DFT results

We ran DFT (r2SCAN) on orthorhombic samarium ruthenium germanide (Sm3Ru2Ge2) (space group No. 57) and found that its real part of the dielectric function at 633 nm is 1.3 and its ε_2 at 633 nm is 22.

When Sc3MgN (space group P21/m) is calculated with DFT (r2SCAN), the C46 is -15.4 GPa.